Calculated properties

Cu2GeZn2 (space group P-3m1); r2SCAN; net magnetic moment μ 0.00 μB/atom